DFT results

Task: estimate the PBEsol ΔSCF on HSE06+D3(BJ) geometries result for an O atom (bonded to 3 Hf at 1.98 to 2.18 Å; 5.1 Å from the defect's centre; 3.3 Å into the amorphous HfO2 from the interface) at a Se vacancy with added 2 F (charge -1; spin moment 1 μB; 1.3 Å into the monolayer WSe2 from the interface) in a stack of amorphous HfO2 on monolayer WSe2 (remark: atoms' shifts narrowly missed their lab check; one small model of the interface).
Answer: O 1s core-level shift in the initial-state approximation, relative to the average for atoms inside the amorphous HfO2 in the absence of the defect -0.21 eV and final-state contribution to the O 1s core-level shift relative to the mean line inside defect-free amorphous HfO2 0.08 eV

Q: What does r2SCAN ΔSCF on r2SCAN+rVV10 geometries give for a surface O atom (bonded to H and 2 La; accepting an H bond from O; 0.1 Å below the adsorbate-free surface's top heavy atom) beside reacted SiH2I2 (split into H2ISi (on O) and I (on La)) on (0001) face of hexagonal-phase La2O3 after hydroxylation, with OH at an areal density of 10.0 nm⁻² (adsorbed at a surface density of 0.83 × 10¹⁴ per cm²) (remark: its lab check passed, but had no case like this; one of several forms of this termination; the surface is metastable, as it has a lower form; the substrate's O line converged slowly; other products may be lower)?
A: The initial-state O 1s chemical shift referenced to the substrate signal is 0.98 eV.

Task: estimate the r2SCAN ΔSCF on r2SCAN+rVV10 geometries result for an O atom (bonded to Ru, and to Hf of the surface) of intact adsorbed RuO4 on aminated monoclinic HfO2(001) (bridging NH2: 3.8 nm⁻², bridging OH: 3.8 nm⁻²) (adsorbed at a surface density of 0.95 × 10¹⁴ per cm²) (remark: its lab check passed, but had no case like this; the surface is metastable, as it has a lower form).
Answer: initial-state O 1s chemical shift referenced to the substrate signal 3.05 eV

Q: What does r2SCAN ΔSCF on r2SCAN+rVV10 geometries give for an O atom (in CH3AlClO3; bonded to H and O; accepting an H bond from O, donating an H bond to O) of the adsorbed product of the step O-AlMeCl* + O3 → O-AlCl(CH2-OOOH)* (earlier: AlMe2Cl monomer binds at O-H and loses Me as CH4) on α-cristobalite SiO2(101) with 4.9 single silanols per nm² (coverage 0.61 per nm²) (remark: not checked against measurements; the product may have lower forms)?
A: The initial-state contribution to the O 1s core-level shift relative to O bonded to O in gas-phase O3 is -0.44 eV.

Q: What does r2SCAN ΔSCF on r2SCAN+rVV10 geometries give for an O atom (bonded to C and Ti) of intact adsorbed Ti(OiPr)4 on bare Ir(111) slab (adsorbed at a surface density of 0.63 × 10¹⁴ per cm²) (remark: not checked against measurements)?
A: The initial-state part of the O 1s shift (relative to O bonded to C and Ti in gaseous Ti(OiPr)4, after adding the adsorbate-free surface's work function) is 2.54 eV.

Q: What does r2SCAN ΔSCF on r2SCAN+rVV10 geometries give for an O atom (bonded to C and Si; one of 3 alike) of intact adsorbed (3-aminopropyl)triethoxysilane on bare Cu(111) (coverage 0.67 per nm²) (remark: not checked against measurements)?
A: The initial-state part of the O 1s shift (relative to O bonded to C and Si in gaseous APTES, after adding the adsorbate-free surface's work function) is 1.21 eV.

Task: estimate the r2SCAN ΔSCF on r2SCAN+rVV10 geometries result for an O atom (in O2; bonded to O, and to As of the surface) of reacted O3 (split into O2 (on As and Ga) and O (on As and Ga)) on bare In0.5Ga0.5As(110) (coverage 0.69 per nm²) (remark: not checked against measurements; the alloy is an ordered stand-in; other products may be lower).
Answer: initial-state contribution to the O 1s core-level shift relative to O bonded to O in gas-phase O3 -1.40 eV

Task: estimate the r2SCAN ΔSCF on r2SCAN+rVV10 geometries result for an O atom (in C6H14O3V; bonded to V; accepting an H bond from O) of the adsorbed product of the step O-H* + VO(OiPr)3 → O-VO(OiPr)2* + iPrOH on hydroxylated α-Al2O3 (0001) facet with bridge-bonded OH at a surface concentration of 15.3/nm² (adsorbed at a surface density of 0.73 × 10¹⁴ per cm²) (remark: its lab check passed, but had no case like this; the product may have lower forms).
Answer: initial-state O 1s chemical shift referenced to the substrate signal 2.00 eV

Task: estimate the r2SCAN ΔSCF on r2SCAN+rVV10 geometries result for an O atom (bonded to C) of intact adsorbed CO on clean monoclinic ZrO2(-111) slab (adsorbed at a surface density of 0.75 × 10¹⁴ per cm²) (remark: its lab check passed, but had no case like this).
Answer: initial-state O 1s chemical shift referenced to the substrate signal 3.76 eV

Q: What does r2SCAN ΔSCF give for the Sc_{Hf}–Sr_{Hf} center in hafnium zirconate (HfZrO4) (#7) (polar orthorhombic phase, Hf and Zr in alternate (001) planes, charge -1, atom: O with 1 O at 1.49 Å, 1 Sc at 2.12 Å, 1 Zr at 2.16 Å and 1 Sr at 2.53 Å, 2.1 Å from the defect) (remark: such values missed their lab check)?
A: The initial-state contribution to the O 1s core-level shift relative to the same site in the perfect crystal is 2.80 eV.

Task: estimate the PBEsol ΔSCF on HSE06 geometries result for an O atom (bonded to 2 Si at 1.63 to 1.64 Å with an angle of 150°; 0.0 Å from the defect's centre; 4.2 Å into the amorphous SiO2 from the interface) at an O dangling bond (backed by one Si) (charge 0; spin moment 1 μB; 4.2 Å into the amorphous SiO2 from the interface) in a stack of SiO2/Si(111) stack (remark: atoms' shifts narrowly missed their lab check; one small model of the interface; atoms move off their sites; the defect has rebonded away from its first site).
Answer: initial-state O 1s binding energy shift relative to the same atom in the defect-free structure 0.15 eV and final-state term of ΔE_B(O 1s) relative to the same atom in the defect-free model -0.65 eV

Q: What does r2SCAN ΔSCF on r2SCAN+rVV10 geometries give for an O atom (in C2H6GaO3; bonded to 2 O; accepting an H bond from O) of the adsorbed product of the step O-GaMe2* + O3 → O-GaMe(OOOMe)* (earlier: GaMe3 binds at O-H and loses Me as CH4) on (010)-oriented β-Ga2O3 with a hydroxylated surface (terminal OH: 5.8 × 10¹⁴ cm⁻², bridging OH: 5.8 × 10¹⁴ cm⁻²) (adsorbed at a surface density of 0.73 × 10¹⁴ per cm²) (remark: its lab check passed, but had no case like this; the product may have lower forms)?
A: The initial-state O 1s chemical shift referenced to the substrate signal is 3.59 eV.